Calculated properties

Task: estimate the r²SCAN result for interstitial B in alpha-quartz SiO2 in P3221 (charge +1) (remark: the vacancy's electrons may be shared out unevenly).
Answer: Bader charge of O (one atom 0.6 Å from the defect's centre) -1.61 e, Bader charge of O (one atom 1.8 Å from the defect's centre) -1.60 e, Bader charge of Si (one atom 2.1 Å from the defect's centre) 3.23 e, Bader charge of O (one atom 2.3 Å from the defect's centre) -1.64 e, Bader charge of Si (one atom 2.7 Å from the defect's centre) 2.31 e and Bader charge of O (one atom 2.9 Å from the defect's centre) -1.61 e